First-principles data

According to HSE06 ΔSCF on r2SCAN+rVV10 geometries, a surface Zn atom (bonded to 3 O, and to F of the adsorbate; 1.4 Å below the adsorbate-free surface's top heavy atom; one of 2 alike) beside reacted NF3 (split into NO (with O from the slab, on O) and 3 × F (on Zn)) on hydroxylated wurtzite ZnO(0001) (5.6 bridging OH/nm²) (coverage 0.92 × 10¹⁴ cm⁻²) (remark: its lab check passed, but had no case like this; the slab has an unscreened polarization field; the slab's own field lowers the top's lines by roughly 0.2 eV against the substrate's; other products may be lower) has a Zn 2p3/2 binding energy shift relative to the substrate peak of 0.42 eV.